## AgAlSeSO8 [Cm]
MACE-MPA-0 (machine-learned potential) results
largest normal-mode wavenumber at the simulation cell's Brillouin-zone center: 1141 1/cm

## Mo2Ta [P-3m1, #164], Mn substitutional on Mo (Mn(Mo)) (next to 2 Mo and 6 Ta), 1 out of 24
r2SCAN results
lattice parameter a: 4.501 angstrom
lattice parameter c: 5.534 angstrom
average distance from the dopant site to its 8 nearest neighbors: 2.725 angstrom
relative change in volume per atom: -0.783 %

## SnGa2AuSr [Imm2, #44], (100)-oriented surface, d_slab = 4.4 Å
r2SCAN results
remark: doubtful
average DOS within approximately ±0.2 eV of the Fermi level: 0.443 states/eV per atom

## TaVSi [Pnma]
r2SCAN+SOC results
average DOS within approximately ±0.4 eV of the Fermi level: 0.393 states/eV per atom

## Cu5Sb [C2/m, #12], (010)-oriented surface, d_slab = 5.6 Å
r2SCAN results
average nearest-neighbor distance: 2.487 angstrom
separation of the film's two opposite outermost atomic planes: 4.683 angstrom
minimum nearest-neighbour distance: 2.432 angstrom

## LiF [I4/mmm], O substituting for F, under -1.6% of biaxial strain in the (001) plane, 25% O
LDA results
total magnetization of the cell: 1 μB
maximum local spin moment: 0.487 μB

## Ga2PdY2 [C2/m, #12], Zn substitutional on Ga (Zn(Ga)) (4-fold site), doped with 25% zinc
PBEsol results
average DOS within approximately ±0.4 eV of the Fermi level: 0.758 states/eV per atom

## CaBa3Te2Se2 [Cmmm, #65]
PBEsol results
remark: doubtful
average electron effective mass: 0.36 m_e

## PdAl2 [Fm-3m], Co substituting for Pd, 1 in 8
WC results
average DOS within approximately ±0.4 eV of the Fermi level: 0.426 states/eV per atom

## SnCsF2Br [Cm, #8], neutral Li interstitial (Li(i)), 35-site supercell
r2SCAN results
total magnetization of the cell: 1 μB
maximum local spin moment: 0.343 μB

## Zn5MgS3Se3 [Cm, #8], Au substitutional on Zn (Au(Zn)) (site 4 of 5), 1 out of 15
r2SCAN results
lattice parameter a: 14.69 angstrom
b: 3.919 angstrom
lattice parameter c: 9.438 angstrom
average distance from the dopant site to its 4 nearest neighbors: 2.556 angstrom
relative change in volume per atom: 0.634 %

## Al5InN4As2 [R3, #146], B substitutional on Al (B(Al)) (site 2 of 3), 1 out of 10
PBEsol results
ΔE_sub: 2.66 eV

## Cs2KRhCl6 [Fm-3m], Tl substituting for K, 1 in 4
DD-r2SCANH results
computed widest DOS gap near the Fermi level EF: 5.306 eV
computed highest occupied to lowest unoccupied eigenvalue gap: 5.306 eV

## SrRh2P2 [I4/mmm], As substituting for P, 1 in 10
r2SCAN results
lattice parameter a: 3.938 angstrom
lattice parameter c: 11.98 angstrom
average distance from the dopant site to its 4 nearest neighbors: 2.495 angstrom
relative change in volume per atom: 0.762 %

## AlGa5P3Sb3 [Pmm2, #25], neutral P monovacancy (V(P)) (site 3 of 3), 24-atom supercell, referenced to the pure elements
PBEsol results
E_f: 2.91 eV

## NbPtS2Te2, sheet
LDA results
average DOS within approximately ±0.4 eV of the Fermi level: 0.474 states/eV per atom

## ZnPt6W [P4/mmm, #123], neutral Zn monovacancy (V(Zn)), 32-site supercell
r2SCAN+SOC results
average DOS within approximately ±0.4 eV of the Fermi level: 0.577 states/eV per atom

## WV3TiTa [R3m, #160]
r2SCAN+SOC results
remark: doubtful: it includes the strain energy of another functional's geometry
E_mix (ref. Ta2V3W and Ti2V3W, both R-3m): 1.689 meV atom⁻¹

## Au3Sn2Sb, (110) film, about 13 Å thick (on the ordered crystal's own axes)
PBEsol results
electron work function: 4.45 eV

## C40 chromium disilicide [P6222, #180], (0001)-oriented surface, d_slab = 12.6 Å
rSCAN results
computed band-gap energy: 0.00 eV
experiment: bulk CrSi2 (P6222): band gap = 0.36 eV (single crystal, indirect, optical)

## ordered Ba0.375Sr0.625S [Amm2, #38]
r2SCAN results
atomic volume: 29.6 A^3/atom

## CuMoWNb [F-43m, #216], Co substitutional on Cu (Co(Cu)), 1 out of 8
PBE0 results
total magnetization of the cell: 2 μB
maximum local spin moment: 2.016 μB

## Ag3Rh2Mg4 [P-3m1, #164]
PBEsol results
average DOS within approximately ±0.2 eV of the Fermi level: 0.315 states/eV per atom

## Ti2CaO4 [Cmcm, #63]
vdW-DF-C09 results
average DOS within approximately ±0.4 eV of the Fermi level: 0.420 states/eV per atom